AlS [P-3m1]; rev-vdW-DF2; volume 22 Å³ per atom
tetragonal TiTa2Mo intermetallic [No. 123]; EAM (force field); volume 17 Å³ per atom